DFT (r2SCAN) predicts that the Li₂ScInO₄(100) surface in #119 (6.4 Å film) has an IP of 5.42 eV.
DFT-PBEsol predicts that the CaMgSi(001) surface in #62 (8.2 Å film) has an IP of 2.69 eV.
DFT-PBE gives a neutral V_Pt center in a sheet of PtS₂ (under +2% of biaxial strain in its plane, 36-atom cell) an IP of 5.50 eV.
vdW-DF2 predicts that a neutral S_Ga center in a sheet of GaS (36-atom cell) (remark: doubtful) has an IP of 6.17 eV.
DFT-PBE gives the InGa₂Sb₃(010) surface in #44 (20.2 Å film) an IP of 4.46 eV.
PBE+D3(BJ) predicts that a 2D sheet of Pt₄Tl₂Bi₃I₃ in #8 (2 layers) (remark: doubtful) has an IP of 4.45 eV.
PBE0@PBE gives a 2D sheet of HfZrS₄ in #12 (2 layers) an IP of 7.23 eV.
DFT-PBE predicts that a 2D sheet of CaH₂O₂ has an IP of 4.90 eV.
DFT (LDA) gives the (11-20) surface of GaAl2As3 in P3m1 (6.0 Å film) an IP of 5.34 eV.
DFT-PBE predicts that the Na₂ClBr(112̄0) surface in #166 (15.9 Å film) has an IP of 6.01 eV.
DFT (r2SCAN) gives a (110) slab of InSb (about 12 Å thick, with Bi for the outermost Sb) an IP of 4.33 eV.
PBE+D3(BJ) predicts that a 2D sheet of AgP₂SbSe₆ in #5 (2 layers) has an IP of 5.43 eV.
DFT-PBEsol predicts that the Al₄N₃F₃(100) surface in #5 (16.2 Å film) has an IP of 4.83 eV.
PW91 gives the rocksalt TlBr(110) surface (9.3 Å film) an IP of 5.44 eV.
TPSS gives the Cd₃Se₂Te(112̄0) surface in #156 (6.6 Å film) an IP of 5.48 eV.
DFT (LDA) gives a 2D sheet of Ga₂TeSe in #8 (1 layer) (remark: doubtful) an IP of 5.46 eV.
DFT-PBE gives the SrGeTeS₆(112̄0) surface in #149 (6.3 Å film) (remark: doubtful: the cells may differ in a second way, such as a distortion that only some of them made, so their differences needn't come from the stated change) an IP of 6.37 eV.
HSE06@PBE predicts that the Cd₂SSe(101̄0) surface in #186 (11.0 Å film) has an IP of 6.20 eV.
DFT-PBE predicts that the Sn₂SSe(100) surface in #31 (4.1 Å film) has an IP of 4.91 eV.
DFT (LDA) gives the BeTe(110) surface in #216 (7.9 Å film) an IP of 5.57 eV.
DFT-PBE predicts that a 2D sheet of SnGeSSe in #26 (3 layers) (remark: doubtful) has an IP of 4.79 eV.
DFT-PBEsol gives the SrCd₂As₂(101̄1) surface in #164 (6.8 Å film) an IP of 3.91 eV.
HSE06@PBE predicts that the GaAlB₂N₄(112̄0) surface in #156 (7.2 Å film) has an IP of 5.92 eV.
TPSS predicts that a 2D sheet of In₂SeS in #156 (2 layers) has an IP of 5.82 eV.
rev-vdW-DF2 predicts that the t-HfO₂(100) surface (5.4 Å film) has an IP of 5.07 eV.
DFT (r2SCAN) predicts that the Mg₂CdO₃(101̄0) surface in #164 (5.4 Å film) has an IP of 2.68 eV.
DFT (LDA) gives the SnGe₄STe₄(010) surface in #8 (8.4 Å film) an IP of 5.05 eV.
DFT-PBE predicts that the Ba₂LaNbO₆(010) surface in #12 (6.1 Å film) has an IP of 4.58 eV.
DFT-PBE predicts that the Sr₂ZrTiO₆(100) surface in #87 (5.6 Å film) has an IP of 4.98 eV.
DFT-PBE predicts that the (110) surface of AlScGaN3 in I4mm (4.3 Å film) has an IP of 4.07 eV.
hybrid DFT (HSE06) predicts that the HfTiO₄(001) surface in #13 (7.6 Å film) has an IP of 7.03 eV.
PBE0@PBE gives the LiSrSb(010) surface in #62 (9.5 Å film) an IP of 3.77 eV.